{"compound": "trigonal Mo2C", "space_group": "P-31m", "method": "DFT-r2SCAN", "A({0001})/A_total from the Wulff construction [%]": 6.4}
{"compound": "tetragonal W2CuAl5", "space_group": "P-4m2", "method": "r2SCAN, from the Fermi surface", "average plasma frequency ωp [eV]": 1.04}